compound & functional & spacing [Å] \\
\hline
Rh (001) bonded to SrO (110) & r2SCAN+rVV10 & 2.29 \\